{"formula": "orthorhombic Sc4SnGeN", "sg": "Cmcm", "xc": "hybrid DFT (HSE06)", "remark": "doubtful: it includes the strain energy of another functional's geometry", "enthalpy of mixing ΔH_mix from the I4/mmm end members Sc4Sn2N and Sc4Ge2N [meV/atom]": 17.47}